Computed values

With r²SCAN+rVV10, we obtain for the band of the symmetric N-H stretch of weakly hydrogen-bonded NH2 bonded to Si (mixed with the symmetric N-H stretch of weakly hydrogen-bonded NH2 bonded to Hf and Si; one mode per cell) at the reacting site after the step N-H* + HfCl4 → N-HfCl3* + HCl on amorphous Si₃N₄ slab bearing 4.3 NH₂ and 4.3 NH per square nanometer of surface (in-plane cell area of 1.2 nm²) (remark: one small patch, and a learned potential made the glass; the product may have lower forms) a mean internuclear distance r of the bonds taking part in the stretch of 1.014 Å, a bond-parallel Cartesian force constant k∥ between the two bonded atoms of 40.7 eV/Å², a relative weight of the specified vibration in the band of 75 % and a hydrogen-to-nitrogen distance in the hydrogen bond of 2.41 Å. With r²SCAN+rVV10, we obtain for the band of the O-H stretch of OH bonded to Si (one mode per cell) at the reacting site after the step O-H* + MoO2Cl2 → O-MoO2Cl* + HCl on OH-functionalized Si(111) surface with one group bonded to each top-layer Si (in-plane cell area of 1.2 nm²) (remark: an idealized termination; the product may have lower forms) a mean internuclear distance r of the bonds taking part in the stretch of 0.965 Å and a bond-parallel Cartesian force constant k∥ between the two bonded atoms of 48.4 eV/Å². With r²SCAN+rVV10, we obtain for the band of the Hf-O stretch of OH bonded to Hf (mixed with the bend of OH bonded to Hf; the lower in wavenumber of 2 such; 2 modes per cell) at the reacting site before the step Hf-O-H* + HfCl4 → Hf-O-HfCl3* + HCl (earlier: HfCl4 binds at O-H and loses Cl as HCl, then H2O replaces the grafted group's Cl with OH, releasing HCl (three times)) on SiO₂(101) (α-cristobalite, 4.9 single silanols/nm²) (in-plane cell area of 1.6 nm²) a mean internuclear distance r of the bonds taking part in the stretch of 2.016 Å, a bond-parallel Cartesian force constant k∥ between the two bonded atoms of 15.1 eV/Å² and a relative weight of the specified vibration in the band of 61 %. With rev-vdW-DF2, we obtain for the band of the Si-H stretch of SiH bonded to three Mo (one mode per cell) at the reacting site before the step Cl* + SiH3* → SiH3Cl (earlier: SiH3Cl dissociates at its bond to Cl) on clean Mo(110) (in-plane cell area of 1.1 nm²) a mean internuclear distance r of the bonds taking part in the stretch of 1.496 Å. Calculations on the band of the O-H stretch of hydrogen-bonded OH bonded to two Hf (3 modes per cell) at the reacting site before the step O-H* + TaCl5 → O-TaCl4* + HCl on hydroxylated monoclinic HfO₂(1̄11) slab carrying 2.3 bridging and 2.3 terminal OH groups per square nanometer (in-plane cell area of 1.3 nm²) with rev-vdW-DF2 yield a mean internuclear distance r of the bonds taking part in the stretch of 1.012 Å. Calculations on the band of the symmetric Al-O stretch of OH bonded to two Al (one mode per cell) at the reacting site after the step O-H* + (O)2HfCl2* → (O)3HfCl* + HCl (earlier: HfCl4 binds at O-H and loses Cl as HCl, then the grafted group loses Cl as HCl to another O-H) on hydroxylated α-Al2O3(0001), with 15.3 bridging OH per nm² (1.4 nm² cell) with r²SCAN+rVV10 (remark: the product may have lower forms) yield a mean internuclear distance r of the bonds taking part in the stretch of 1.821 Å and a bond-parallel Cartesian force constant k∥ between the two bonded atoms of 10.4 eV/Å².